one Cl atom replacing one O atom in amorphous Ga-Zn oxide (Ga:Zn atomic ratio 1:1), site: O, original bonds: O–Ga 1.84 Å, O–Ga 1.89 Å, O–Zn 1.91 Å by HSE06 (relaxed in HSE06) (remark: a learned potential made the glass; not checked against measurements; one site in one model; one of its charges may have a lower form; includes a lasting rearrangement of the glass) -> transition level below conduction band (+1/-1) 0.08 eV
substitutional Zr on the B site (Zr_B) in freestanding monolayer h-BN by r2SCAN+rVV10 + SOC (remark: the electrons may not be bound; the conduction band edge is a weakly bound state; such values missed their lab check) -> transition level below conduction band (0/-1) 0.37 eV